formula, case, method, remark, change in the ferromagnetic slab's spin magnetic moment on monolayer formation [μB per molecule]
bare Ni(111), "ordered monolayer of the amine C8H19N (R-NH2 → RNH2*, R = octyl), 4.81 molecules per nm², 1 per cell", BEEF-vdW on rev-vdW-DF2 geometries, not checked against measurements; uncertain by about 0.2 μB, -0.2
bare Co(0001), "ordered monolayer of the thiol C18H38S (R-SH → RS* + ½ H2, R = octadecyl), 3.81 molecules per nm², 1 per cell", r2SCAN+rVV10 on rev-vdW-DF2 geometries, not checked against measurements; uncertain by about 0.2 μB, 0.1